With GGA-PBEsol, we obtain for Mo on Si's site in 3C-SiC (space group F-43m) (neutral, 2 unpaired electrons) (remark: from a small supercell, whose images affect the defect strongly) a distance from Mo to C (the 4 nearest C) of 2.01 Å and a stretching force constant between Mo and C (the 4 nearest C) of 11.6 eV/Å².